Simulation summary

## aminated m-HfO₂(001) with 3.8 bridging NH₂/nm² and 3.8 bridging OH/nm², reaction O-H* + HfCl4 → O-HfCl3* + HCl at a full inhibitor layer of aniline (bound by aniline + NH2* → C6H6N* + NH3; 3.8 per nm²), 1.06 nm² cell
r2SCAN+rVV10 results
remark: not checked against measurements; the slab has a lower form
overall reaction energy, separated reactants to separated products: -0.17 eV